Computed values

We ran MS-B86bl on Ti2NiSi2 (P4/mbm) and found that its E_form is -0.73 eV/atom.
When SnCdHg2S4 (I-4) is calculated with PET-OMAD-S (machine-learned potential), the E_form is -0.27 eV/atom.
When Mg3CdCu6Si2 (P3m1) is calculated with DFT (r2SCAN), the E_form is -0.19 eV/atom.
We ran MACE-MPA-0 (machine-learned potential) on a sheet of LaAuSTe (R-3m) (1 layer thick) (remark: doubtful: it includes the strain energy of another functional's geometry) and found that its E_form is -1.28 eV/atom.